DFT results

[HSE12s] Nb2MoSe4Te2 (P3m1), Ta at the Nb position (site 2 of 2), with 12.5% tantalum (remark: doubtful: the cells may be in different spin or electronic states, so their differences needn't come from the stated change): net μ_spin per cell = 4.475 Bohr magnetons, maximum local spin moment = 0.782 Bohr magnetons
[WC] Ge2ZrTiO6 (R3m), Al at the Ge position (site 2 of 2), 1-in-6 replacement: net μ_spin per cell = 1 Bohr magnetons, maximum local spin moment = 0.608 Bohr magnetons
[r2SCAN+D3(BJ)-ATM] Cu2ZnSnSe4 (I-42m), Ru substituting for Cu, 1 in 8 (remark: doubtful: the moment doesn't fit the electron count, so bands are partly filled on this k-mesh): net μ_spin per cell = 2.844 Bohr magnetons, maximum local spin moment = 1.862 Bohr magnetons
[r²SCAN] Zr3Ni4Sb2As2 (Fmm2), neutral As vacancy, 33-atom cell (remark: doubtful): net μ_spin per cell = 0.924 Bohr magnetons
[r2SCAN+rVV10] Sc7NiCl12 (R-3), Ca substituting for Sc (next to 6 Cl), 1 in 14: net μ_spin per cell = 1 Bohr magnetons, maximum local spin moment = 0.545 Bohr magnetons
[LDA] Ag2CdSiS3Se (Cm), As at the Se position, 1-in-4 replacement (remark: doubtful): net μ_spin per cell = 0.459 Bohr magnetons, maximum local spin moment = 0.180 Bohr magnetons
[N12] Rb3NaRu2O8 (P-3m1), neutral Ru monovacancy, 42 atoms per supercell (remark: doubtful): net μ_spin per cell = 7.999 Bohr magnetons, maximum local spin moment = 1.432 Bohr magnetons
[WC] h-LiMnBO3, Pb at the Li position, 1-in-6 replacement (remark: not the ground state): net μ_spin per cell = 29 Bohr magnetons, maximum local spin moment = 4.489 Bohr magnetons
[LDA] Ga3Al4P6As (Cm), neutral Ga monovacancy (site 1 of 3), 28 atoms per supercell (remark: doubtful: the moment doesn't fit the electron count, so bands are partly filled on this k-mesh): net μ_spin per cell = 0.772 Bohr magnetons, maximum local spin moment = 0.104 Bohr magnetons
[LDA] SiGe2N4 (P21/m), Ga substituting for Ge (site 2 of 2), 1 in 8 (remark: doubtful: the moment doesn't fit the electron count, so bands are partly filled on this k-mesh): net μ_spin per cell = 0.852 Bohr magnetons, maximum local spin moment = 0.088 Bohr magnetons
[r²SCAN] LaY2Pd9 (P4/mmm), Ni at the Pd position (site 2 of 4), 1-in-18 replacement (remark: doubtful): net μ_spin per cell = 0.820 Bohr magnetons, maximum local spin moment = 0.722 Bohr magnetons
[LDA] CsUZrTe5 (Pmma), neutral U monovacancy, 32 atoms per supercell (remark: doubtful): net μ_spin per cell = 3.057 Bohr magnetons
[vdW-DF2] chalcopyrite MgSiAs2, Ag at the Si position, 1-in-16 replacement (remark: doubtful: the moment doesn't fit the electron count, so bands are partly filled on this k-mesh): net μ_spin per cell = 2.74 Bohr magnetons, maximum local spin moment = 0.215 Bohr magnetons
[r2SCAN+D3(BJ)-ATM] YCuS2 (P21/c), Zr at the Y position, 1-in-8 replacement: net μ_spin per cell = 1 Bohr magnetons, maximum local spin moment = 0.504 Bohr magnetons
[PBEsol] LiNbO2 (P63/mmc), Mn at the Li position, with 12.5% manganese: net μ_spin per cell = 4 Bohr magnetons, maximum local spin moment = 3.870 Bohr magnetons
[TASK] Zn2TiO4 (Imma), Li at the Zn position (4-fold site), 1-in-8 replacement (remark: doubtful): net μ_spin per cell = 0.975 Bohr magnetons